| Compound | Symmetry | Theory | Wave-like tunneling fraction of the lattice thermal conductivity at room temperature from the Boltzmann transport equation with r2SCAN [%] | r2SCAN Boltzmann-transport lattice thermal conductivity anisotropy (highest/lowest direction) at room temperature | Smallest eigenvalue of the κ$_{L}$ tensor at room temperature (r2SCAN-BTE) [W/mK] | Mean phonon Γ/ω at room temperature (r2SCAN BTE) [%] | r2SCAN direction-averaged lattice thermal conductivity κ$_{L}$ at room temperature [W/mK] |
|---|---|---|---|---|---|---|---|
| Cs2Cu2TiSe4 | P42/mcm | Boltzmann equation in r²SCAN | 7.00 | 1.58 | 1.02 | 2.40 | 1.42 |